Simulation summary

Within PBEsol + Boltzmann transport with a constant mean free path, LaRhIn₅ (space group P4/mmm) (r2SCAN-optimized geometry) (remark: not checked against measurements) is found to have a transverse Lorentz-force magnetoresistance Δρ/ρ (mean over three axes, B × MFP = 100 T nm) of 2.4 %, a transverse Lorentz-force magnetoresistance Δρ/ρ (mean over three axes, B × MFP = 1000 T nm) of 48 %, an orbital magnetoresistance with field parallel to current (average of three axes, B times mean free path = 100 T nm) of 0.82 % and an orbital magnetoresistance with field parallel to current (average of three axes, B times mean free path = 1000 T nm) of 13 %.
Within PBEsol + Boltzmann transport with a constant mean free path, Li₂AgGe (space group R-3m) (r2SCAN-optimized geometry) (remark: not checked against measurements) is found to have a transverse Lorentz-force magnetoresistance Δρ/ρ (mean over three axes, B × MFP = 100 T nm) of 1.9 %, a transverse Lorentz-force magnetoresistance Δρ/ρ (mean over three axes, B × MFP = 1000 T nm) of 59 %, an orbital magnetoresistance with field parallel to current (average of three axes, B times mean free path = 100 T nm) of 1.3 % and an orbital magnetoresistance with field parallel to current (average of three axes, B times mean free path = 1000 T nm) of 20 %.
Within PBEsol + Boltzmann transport with a constant mean free path, CrP₂ (space group C2/m) (r²SCAN geometry, b < c < a setting) (remark: not checked against measurements) is found to have a transverse Lorentz-force magnetoresistance Δρ/ρ (mean over three axes, B × MFP = 100 T nm) of 0.39 %, a transverse Lorentz-force magnetoresistance Δρ/ρ (mean over three axes, B × MFP = 1000 T nm) of 24 %, an orbital magnetoresistance with field parallel to current (average of three axes, B times mean free path = 100 T nm) of 0.15 % and an orbital magnetoresistance with field parallel to current (average of three axes, B times mean free path = 1000 T nm) of 6.4 %.
SrPdSi (space group P2₁3) (r2SCAN-optimized geometry) was studied in LAK + Boltzmann transport with a constant mean free path (remark: not checked against measurements), where its transverse Lorentz-force magnetoresistance Δρ/ρ (mean over three axes, B × MFP = 100 T nm) equals 0.85 %, its transverse Lorentz-force magnetoresistance Δρ/ρ (mean over three axes, B × MFP = 1000 T nm) equals 44 %, its orbital magnetoresistance with field parallel to current (average of three axes, B times mean free path = 100 T nm) equals 0.32 % and its orbital magnetoresistance with field parallel to current (average of three axes, B times mean free path = 1000 T nm) equals 8.8 %.
Ti₃O (space group P312) (r2SCAN-optimized geometry) was studied in r²SCAN + Boltzmann transport with a constant mean free path (remark: not checked against measurements), where its transverse Lorentz-force magnetoresistance Δρ/ρ (mean over three axes, B × MFP = 100 T nm) equals 1.8 %, its transverse Lorentz-force magnetoresistance Δρ/ρ (mean over three axes, B × MFP = 1000 T nm) equals 38 %, its orbital magnetoresistance with field parallel to current (average of three axes, B times mean free path = 100 T nm) equals 0.88 % and its orbital magnetoresistance with field parallel to current (average of three axes, B times mean free path = 1000 T nm) equals 14 %.
TaRhSi (space group Pnma) (DFT-r2SCAN optimised structure, b_0 < a_0 < c_0) was studied in LAK + Boltzmann transport with a constant mean free path (remark: not checked against measurements), where its transverse Lorentz-force magnetoresistance Δρ/ρ (mean over three axes, B × MFP = 100 T nm) equals 2.6 %, its transverse Lorentz-force magnetoresistance Δρ/ρ (mean over three axes, B × MFP = 1000 T nm) equals 98 %, its orbital magnetoresistance with field parallel to current (average of three axes, B times mean free path = 100 T nm) equals 1.2 % and its orbital magnetoresistance with field parallel to current (average of three axes, B times mean free path = 1000 T nm) equals 28 %.
Ni2VGa (space group Fm-3m) (r2SCAN structure) was studied in LAK + Boltzmann transport with a constant mean free path (remark: not checked against measurements; the lattice has imaginary phonons at 295 K in one or more functionals), where its transverse Lorentz-force magnetoresistance Δρ/ρ (mean over three axes, B × MFP = 100 T nm) equals 0.48 %, its transverse Lorentz-force magnetoresistance Δρ/ρ (mean over three axes, B × MFP = 1000 T nm) equals 30 %, its orbital magnetoresistance with field parallel to current (average of three axes, B times mean free path = 100 T nm) equals 0.17 % and its orbital magnetoresistance with field parallel to current (average of three axes, B times mean free path = 1000 T nm) equals 3.3 %.
L21 ScAg₂In (r2SCAN-optimized geometry) was studied in r²SCAN with spin–orbit coupling + Boltzmann transport with a constant mean free path (remark: not checked against measurements), where its transverse Lorentz-force magnetoresistance Δρ/ρ (mean over three axes, B × MFP = 100 T nm) equals 1.2 %, its transverse Lorentz-force magnetoresistance Δρ/ρ (mean over three axes, B × MFP = 1000 T nm) equals 48 %, its orbital magnetoresistance with field parallel to current (average of three axes, B times mean free path = 100 T nm) equals 0.66 % and its orbital magnetoresistance with field parallel to current (average of three axes, B times mean free path = 1000 T nm) equals 13 %.
Within HSE06 + Boltzmann transport with a constant mean free path, La₂CCl (space group R-3m) (r2SCAN-optimized geometry) (remark: not checked against measurements) is found to have a transverse Lorentz-force magnetoresistance Δρ/ρ (mean over three axes, B × MFP = 100 T nm) of 0.27 %, a transverse Lorentz-force magnetoresistance Δρ/ρ (mean over three axes, B × MFP = 1000 T nm) of 17 %, an orbital magnetoresistance with field parallel to current (average of three axes, B times mean free path = 100 T nm) of 0.095 % and an orbital magnetoresistance with field parallel to current (average of three axes, B times mean free path = 1000 T nm) of 5.4 %.
Within r²SCAN with spin–orbit coupling + Boltzmann transport with a constant mean free path, ScRu₆P₄ (space group P-6m2) (r2SCAN-optimized geometry) (remark: not checked against measurements) is found to have a transverse Lorentz-force magnetoresistance Δρ/ρ (mean over three axes, B × MFP = 100 T nm) of 1.3 %, a transverse Lorentz-force magnetoresistance Δρ/ρ (mean over three axes, B × MFP = 1000 T nm) of 46 %, an orbital magnetoresistance with field parallel to current (average of three axes, B times mean free path = 100 T nm) of 0.72 % and an orbital magnetoresistance with field parallel to current (average of three axes, B times mean free path = 1000 T nm) of 24 %.
Within PBEsol + Boltzmann transport with a constant mean free path, RhSn₄ (space group I4₁/acd) (r2SCAN-optimized geometry) (remark: not checked against measurements) is found to have a transverse Lorentz-force magnetoresistance Δρ/ρ (mean over three axes, B × MFP = 100 T nm) of 8.1 %, a transverse Lorentz-force magnetoresistance Δρ/ρ (mean over three axes, B × MFP = 1000 T nm) of 120 %, an orbital magnetoresistance with field parallel to current (average of three axes, B times mean free path = 100 T nm) of 3.3 % and an orbital magnetoresistance with field parallel to current (average of three axes, B times mean free path = 1000 T nm) of 37 %.
TaReSi (space group Ima2) (at the r2SCAN equilibrium geometry, lattice constants ordered c < a < b) was studied in HSE06 + Boltzmann transport with a constant mean free path (remark: not checked against measurements), where its transverse Lorentz-force magnetoresistance Δρ/ρ (mean over three axes, B × MFP = 100 T nm) equals 0.91 %, its transverse Lorentz-force magnetoresistance Δρ/ρ (mean over three axes, B × MFP = 1000 T nm) equals 42 %, its orbital magnetoresistance with field parallel to current (average of three axes, B times mean free path = 100 T nm) equals 0.18 % and its orbital magnetoresistance with field parallel to current (average of three axes, B times mean free path = 1000 T nm) equals 4.0 %.